First-principles data

Calculations on the (10-10) facet of ordered Zr0.5Ti0.5Mn2 in P-3m1 (slab thickness = 12.4 Å) with DFT (r2SCAN) yield a work function of 3.60 eV.
With TASK, we obtain for a freestanding sheet of ThOI2 in R3m (4-layer-thick film) an ionization potential of 6.14 eV.
With hybrid DFT (HSE06), we obtain for TiNiZnIn in F-43m (remark: doubtful: it includes the strain energy of another functional's geometry) a ΔEf of -0.22 eV per atom.
Calculations on the point defect Bi_{Se} (site 2 of 4) in Zn7S3Se4 in R3m (1/12 substitution) with DFT (r2SCAN) yield an a-axis lattice constant of 3.932 Å, a c-axis lattice parameter of 68.04 Å, an average nearest-neighbor distance at the 4-coordinate dopant site of 2.614 Å and a change in cell volume per atom of 1.584 %.
With optB86b-vdW, we obtain for the neutral point defect V_{Te} (site 2 of 4) in Cd4ZnSeTe4 in Cm (30-atom cell, chemical potentials of the pure elements) (remark: doubtful: it includes the strain energy of another functional's geometry) an energy of formation of 2.30 eV.
Calculations on Rb in I4/mmm with MS1 yield a mean density of states in a window of roughly ±0.2 eV centred on EF of 0.856 states/eV per atom and a Fermi-surface average of vF of 7.897 10⁵ m/s.
With SOGGA, we obtain for the (100) surface of K2MgSnTe4 in I-42m (12.8 Å film) a computed minimum vertical band gap of 1.244 eV.
With DFT (r2SCAN), we obtain for the (110) facet of Cu2SiO3 in Cmc21 (slab thickness = 4.7 Å) a surface formation energy of 0.57 J/m^2.